Computed values

Formula; Space group; Case; Functional; Remark; Result; measured
stishovite (SiO2); P42/mnm, tetragonal; (001) face, t_film = 6.7 Å; PBEsol; -; surface energy per unit area 2.99 J/m^2; SiO2 (phase not stated): mean surface energy 0.3 J/m²
PtNiSi2; Pmn21; -; SevenNet-0 (machine-learned potential); -; enthalpy of formation -0.60 eV/atom; -
YLaB4C4; P4/m, tetragonal; -; r2SCAN; -; volume 11.0 Å³/atom; -
Li2AsPSe4; Cm, monoclinic; -; HSE06@PBE; doubtful: the step to a band edge, which was taken from another method's bands, may not hold here; theoretical band gap 0.33 eV; -
(0001) In surface; P63/mmc, hexagonal; t_film = 8.1 Å; PBEsol+SOC; doubtful: it includes the strain energy of another functional's geometry; surface energy per unit area 0.40 J/m^2; In (I4/mmm): mean surface energy 0.63 J/m² (generally measured just below melting point)
Zn2GaAl3O8; R-3m; In substituting for Zn, 1 in 4; PBEsol; -; ΔE_sub 2.31 eV; -
PbSrBa2F4Cl2I2; Pm, monoclinic; -; PBEsol; -; "theoretical density 5.502 g/cm3; average distance from each atom to its closest neighbor 2.758 Å; cell parameter a 8.100 Å; b 4.249 Å; c lattice constant 8.507 Å; β (conventional cell) 90.12 degrees"; -
(11-20) Al3CuAg surface; P3m1, trigonal; t_film = 8.4 Å; LDA; -; density of states N(E) averaged over approximately E_F ± 0.2 eV 0.325 states/eV per atom; -
ordered In0.25Ga0.25Al0.5N; I-4, tetragonal; neutral In_Ga center, 40-site supercell; r2SCAN; -; "theoretical widest DOS gap near the Fermi level E_F 2.476 eV; theoretical HOMO-LUMO gap 2.476 eV"; -
(111) L12 Ni3Pt surface; Pm-3m, cubic; t_film = 10.6 Å; r2SCAN; doubtful: it includes the strain energy of another functional's geometry; surface energy per unit area 1.85 J/m^2; -
ZnCdMg4O6; P-3m1, trigonal; Li_Zn center, 1-in-4 replacement; HSE03; -; "theoretical widest DOS gap near the Fermi level E_F 3.361 eV; theoretical HOMO-LUMO gap 0.000 eV; total magnetic moment per cell 1 Bohr magnetons; max. atomic spin moment m_s 0.115 Bohr magnetons"; -
(010) MnNbP surface; Pnma, orthorhombic; t_film = 7.1 Å; RPBE; doubtful: it includes the strain energy of another functional's geometry; surface energy per unit area 2.18 J/m^2; -